{"formula": "PtBr3I", "sg": "C2/m", "xc": "rVV10", "modulus of rigidity (Hill average) [GPa]": 12.80, "E_VRH [GPa]": 33.47, "maximum zone-centre vibrational frequency of the computational cell [cm-1]": 199.0, "ν_VRH": 0.307}
{"formula": "NiLa₂As₂", "sg": "I4/mmm, No. 139", "xc": "r2SCAN+rVV10", "N(E) within ~0.2 eV of E_F [states/eV per atom]": 0.285}
{"formula": "AuGe₂", "sg": "C2/c, No. 15", "xc": "HSE03", "N(E) within ~0.2 eV of E_F [states/eV per atom]": 0.349}
{"formula": "GaAlIn₂N₃Sb", "sg": "Cm, No. 8", "xc": "DFT-r2SCAN", "frequency of the lowest Γ-point optical mode (negative values denote imaginary frequencies) [cm-1]": 63.30}
{"formula": "Ge₆SiC", "sg": "R3m, No. 160", "case": "uniaxially strained by -1% along [0001]", "xc": "DFT-PBEsol", "calculated energy gap [eV]": 0.0}
{"formula": "SnNiF₆", "sg": "R3̄, No. 148", "case": "-3% [0001] uniaxial strain, lateral dimensions fixed", "xc": "DFT-HSE06", "calculated energy gap [eV]": 5.4}
{"formula": "RhMoNbTa", "sg": "F4̄3m, No. 216", "xc": "DFT-r2SCAN", "electron-phonon resistivity at 300 K [μΩ-cm]": 38}
{"formula": "La₄Ba₃O₉", "sg": "R32, No. 155", "xc": "DFT-r2SCAN", "cell length a [Å]": 6.371, "lattice parameter c [Å]": 27.01, "D_calc [g/cm^3]": 5.834, "average distance from each atom to its closest neighbor [Å]": 2.406}
{"formula": "Mg3SnSe4", "sg": "Cmmm", "xc": "DFT (LDA)", "remark": "doubtful: it includes the strain energy of another functional's geometry", "formation enthalpy [eV per atom]": -1.0}
{"formula": "Bi₂In₂S₅", "sg": "P3̄m1, No. 164", "case": "lattice fixed to that of In₂Bi₂Se₅", "xc": "HSE06+D3(BJ)", "N(E) within ~0.2 eV of E_F [states/eV per atom]": 0.158}
{"formula": "Li6OTe2", "sg": "P-3m1", "xc": "DFT-r2SCAN", "remark": "without LO-TO splitting", "top zone-centre optical mode [cm-1]": 522}
{"formula": "Na₂RbLiS₂", "sg": "P4mm, No. 99", "xc": "SOGGA11", "CBM effective mass [m_0]": 0.58}